Calculated properties

near-interface Ge_In in an a-Al$_2$O$_3$/a-In$_3$GaZn$_2$O$_8$ stack, 2.3 angstroms inside the In$_3$GaZn$_2$O$_8$ (amorphous) from interface 1; TASK (remark: one site in one model; shallow levels aren't counted); stable charge across the gap of amorphous In3GaZn2O8 1 e
missing O atom near the interface of amorphous HfO$_2$ with amorphous In$_3$GaZn$_2$O$_8$, mixed Hf/In/Zn coordination (2/1/1), 0.4 Å inside a-HfO$_2$ from interface 1; r²SCAN (remark: one site in one model; shallow levels aren't counted; includes a wider rearrangement of the stack; a lower structure may be missing); stable charge across the gap of amorphous In3GaZn2O8 2 e